## CrTiSbO6 (P42nm)
r2SCAN+U results
average volume per atom: 10.7 Å³ per atom